Computed values

formula & space group & system & theory & calculated smallest valence-to-conduction band gap at the same k-point [eV] \\
\hline
PdRb$_{2}$H$_{2}$ & I4/mmm & (001) surface, 12.7 Å film & DFT-HSE06 & 2.073 \\
ordered Hg$_{0.2}$Zn$_{0.8}$S$_{0.6}$Se$_{0.4}$ & Imm2 & (100) surface, 5.9 Å film & HISS & 2.974 \\